{"compound": "tetragonal LaYSc₈Ni₁₀", "space_group": "I4/mmm", "method": "GGA-PBEsol", "volume per atom [Å^3/atom]": 16.0}
{"compound": "Li2NiO2", "space_group": "P-3m1", "system": "(0001) surface, 14.8 Å film", "method": "LDA (VWN)", "magnetization M [μB per atom]": 0.40}
{"compound": "monoclinic Ba₂Sr₈Mg", "space_group": "C2/m", "system": "(100) surface plane, thickness t = 8.3 Å", "method": "HSE06 hybrid DFT", "remark": "doubtful: it includes the strain energy of another functional's geometry", "surface formation energy [J/m²]": 0.34}
{"compound": "tetragonal Cs₂SbOF₅", "space_group": "I4mm", "system": "(100) surface plane, thickness t = 6.3 Å", "method": "HISS", "calculated bandgap [eV]": 6.19}
{"compound": "Ge2BiSbTe6", "space_group": "Cm", "method": "GGA-PBEsol", "calculated bandgap [eV]": 0.00}
{"compound": "rhombohedral TlSnCl₃", "space_group": "R3c", "system": "sulfur-for-chlorine substitution (SCl), 1-in-18 replacement", "method": "HSE06 hybrid DFT", "calculated widest DOS gap near the Fermi level EF [eV]": 2.010, "calculated electronic gap between occupied and empty levels [eV]": 0.000}
{"compound": "Y2AuSi2", "space_group": "P4/mbm", "method": "GGA-PBEsol", "formation energy per atom [eV atom⁻¹]": -0.88}
{"compound": "orthorhombic Ba₂ZnSi₃", "space_group": "Fmmm", "system": "neutral vacancy on the silicon sublattice (VSi) (site 1 of 2), calculated in a cell of 24 atoms", "method": "r2SCAN meta-GGA", "average outward displacement of the defect's nearest neighbors [Å]": 0.055, "maximum host-atom displacement [Å]": 0.192}